Calculated properties

Task: estimate the BEEF-vdW result for WPt14Pd (space group P4/mmm, no. 123).
Answer: density of states within about 0.4 eV of the Fermi level 1.289 states/eV per atom

Q: What does DFT (PBEsol) give for Al-site Zn in NiAs-type aluminum arsenide (1 in 18)?
A: The density of states within about 0.4 eV of the Fermi level is 0.260 states/eV per atom.

Task: estimate the rVV10 result for Sc6IrTeSe (space group P-62c).
Answer: density of states within about 0.4 eV of the Fermi level 1.055 states/eV per atom

Task: estimate the DFT (LDA) result for a neutral Ge vacancy in NbWGeSi3 (space group P4mm) (24-atom cell).
Answer: density of states within about 0.4 eV of the Fermi level 0.441 states/eV per atom

Task: estimate the DFT (r2SCAN) result for PdNiIn4 (space group Fmmm).
Answer: density of states within about 0.4 eV of the Fermi level 0.426 states/eV per atom

Q: What does HLE17 give for NbWMo2Se8 (space group Imm2, no. 44)?
A: The density of states within about 0.4 eV of the Fermi level is 0.306 states/eV per atom.

Q: What does DFT (PBEsol) give for a neutral Bi vacancy defect (next to 6 Cu) in AuCu5Sn4Bi2 (space group P3m1, no. 156) (36-atom cell)?
A: The density of states within about 0.4 eV of the Fermi level is 0.381 states/eV per atom.

Task: estimate the hybrid DFT (HSE06) result for O-site S in Ba4In2O (space group P2_1/m, no. 11) (1 in 4).
Answer: density of states within about 0.4 eV of the Fermi level 0.581 states/eV per atom